First-principles data

PdBaF₆ in R-3 by r²SCAN → average Ba Bader charge 1.79 e, average Pd Bader charge 1.89 e, average F Bader charge -0.61 e
Ga₂Ag₄Mg in Fddd by r²SCAN → spectral reflectance R(λ) at 450 nm 73 %, spectral reflectance R(λ) at 550 nm 75 %, spectral reflectance R(λ) at 633 nm 73 %, spectral reflectance R(λ) at 650 nm 73 %
PuNp₂K₂Se₆ in C2/m by r²SCAN+rVV10 → 3p orbital population per K atom (occupied states) 6.0, E_F-referenced center of mass of the occupied K 3p partial DOS -14.08 eV, 6d orbital population per Np atom (occupied states) 2.0, 5f orbital population per Np atom (occupied states) 4.1, E_F-referenced center of mass of the occupied Np 5f partial DOS -0.78 eV, 6d orbital population per Pu atom (occupied states) 2.2
C₁₆H₁₃NO₃ in P-1 by r²SCAN+rVV10 → E above hull 181 meV/atom, cohesion energy 5.26 eV atom⁻¹, mass density 1.51 g/cm³
PuLa₂Rb₃O₆ in C2/m by r²SCAN+U → 4p orbital population per Rb atom (occupied states) 5.9, Rb 4p-band center vs. VBM (occupied states) -12.44 eV, 5d orbital population per La atom (occupied states) 1.2, La 5d-band center vs. VBM (occupied states) -3.79 eV, 4f orbital population per La atom (occupied states) 0.2, La 4f-band center vs. VBM (occupied states) -2.99 eV
Nb₂LaO₆Cl in Pnma by r²SCAN → Cl NQCC (absolute value) 9.82 MHz, highest-frequency Cl NQR line 5.21 MHz
InCu₃Se₄ in I-42m by r²SCAN → unscreened Drude plasma energy 3.58 eV, unscreened plasma energy (minimum over polarisation directions) 3.44 eV, lowest bulk plasmon energy 1.87 eV, width of the transparency window above the plasmon 0.41 eV, solar energy absorption of an opaque layer 54 %, VLT (10 nm film) 85 %
TcRb₂I₄Br₂ in C2/m by r²SCAN+rVV10 → shear modulus G 6.9 GPa, Young's modulus 18.1 GPa, Poisson ratio 0.30, mass density 4.70 g/cm³, inverse volume compressibility 15.2 GPa, universal anisotropic index 0.68
Pd₃CaB in Cmcm by r²SCAN → absorptive part of the interband relative permittivity at 0.5 eV 45, absorptive part of the interband relative permittivity at 0.75 eV 32, absorptive part of the interband relative permittivity at 1 eV 22, absorptive part of the interband relative permittivity at 1.25 eV 14, absorptive part of the interband relative permittivity at 1.5 eV 14, absorptive part of the interband relative permittivity at 2 eV 23
Zn₃AgBa₄ in Pmm2 by r²SCAN → volume-normalised absorption cross-section of a small spherical particle in water over 400–700 nm 35 μm²/μm³, volume-normalised absorption cross-section of a small spherical particle in water over 700–1350 nm 6.3 μm²/μm³
Ir₆MoV in P-6m2 by r²SCAN → real permittivity ε′ at 633 nm 14, absorptive part ε_2 of the complex permittivity for 633 nm light 43
CaRbPS₄ in P2₁/m by r²SCAN+rVV10 shifted to the HSE06 gap → refractive index in the long-wavelength limit 2.06, high-frequency dielectric constant 4.23, refractive index at 589 nm 2.12, double refraction at long wavelengths 0.051, birefringence at 589 nm 0.062, V_d 23
HgAs₂S₄ in C2/m by r²SCAN+rVV10 → S 3p-band center vs. VBM (occupied states) -2.67 eV
PuPaTl₂S₄ in P2/m by r²SCAN+rVV10 → volume per atom 26.6 A^3/atom
Sr5B4TeO14 in P4/mnc by HSE → calculated VBM–CBM gap 4.68 eV
SnAuTi₂ in I4/mmm by r²SCAN → average interband contribution to Im(ε) in the 800–2500 nm range 22
MnV₃Ta₂ in R-3m by r²SCAN → 5d orbital population per Ta atom (occupied states) 4.0, E_F-referenced center of mass of the occupied Ta 5d partial DOS -2.03 eV, 3d orbital population per V atom (occupied states) 4.0, E_F-referenced center of mass of the occupied V 3d partial DOS -1.75 eV, 3d orbital population per Mn atom (occupied states) 5.9, E_F-referenced center of mass of the occupied Mn 3d partial DOS -1.90 eV
MnNaRbI₄ in P2₁/m by r²SCAN+U+rVV10 → Na NQCC (absolute value) 1.37 MHz, highest-frequency Na NQR line 0.689 MHz, main component V_zz of the EFG tensor at Mn 1.16 ×10²¹ V/m², (V_xx − V_yy)/V_zz at the Mn site 0.71, Mn NQCC (absolute value) 9.29 MHz, highest-frequency Mn NQR line 2.58 MHz
Na2MnZr2Se6 in C2/m by r²SCAN+rVV10 → Zr–Se nearest-neighbor distance 2.69 Å, Mn–Se nearest-neighbor distance 2.72 Å, Na–Se nearest-neighbor distance 2.94 Å
MoAlSbO₆ in P-31c by r²SCAN → Mo NQCC (absolute value) 7.95 MHz, highest-frequency Mo NQR line 2.38 MHz, main component V_zz of the EFG tensor at Sb 3.95 ×10²¹ V/m², (V_xx − V_yy)/V_zz at the Sb site 0.03, Sb NQCC (absolute value) 51.9 MHz, highest-frequency Sb NQR line 15.6 MHz
WScN₃ in P2₁/m by HSE → calculated VBM–CBM gap 2.60 eV
Mo₃BaTe₃ in P6₃/m by r²SCAN+rVV10 → volume-normalised absorption cross-section of a small spherical particle in water over 400–700 nm 7.0 μm²/μm³, volume-normalised absorption cross-section of a small spherical particle in water over 700–1350 nm 3.8 μm²/μm³
InPdHf in P-62m by r²SCAN → average Hf Bader charge 1.62 e, average Pd Bader charge -1.50 e, average In Bader charge -0.12 e
Ga₂Pd₄CrSc in P4/mmm by r²SCAN → maximum sphere-projected spin moment 3.46 μ_B